| formula | system | method | remark | result |
|---|---|---|---|---|
| freestanding (001)-oriented monoclinic ZrO₂ (P21/c) thin film with a thickness of 6 cation layers | 2×1 cell, bare, doped with 2 Sm for Zr and 1 O vacancy per 54 Å² cell, dopants in the outermost cation layer | r2SCAN on r2SCAN+rVV10 geometries | not checked against measurements | ΔE_sol for host + bixbyite Sm₂O₃ → Sm-doped host + monoclinic ZrO₂ -0.148 eV per Sm; E_vac offset change vs. undoped film (dopant-side face − far face) -1.38 eV |
| t-Hf₀.₅Zr₀.₅O₂ (101) slab in vacuum (P42/nmc, 6 cation layers) | indexed on a 3.6 × 3.6 × 5.2 Å cell, Hf and Zr in alternate planes, bare, doped with 2 Sm for Hf and 1 O vacancy per 45 Å² cell, dopants in the middle layers | PBEsol on r2SCAN+rVV10 geometries | not checked against measurements; the doped film is only metastable; includes a rearrangement of a face | ΔE_sol for host + bixbyite Sm₂O₃ → Sm-doped host + monoclinic HfO₂ -0.235 eV per Sm; absolute value of the change in the vacuum potential jump on dopant incorporation 0.45 eV |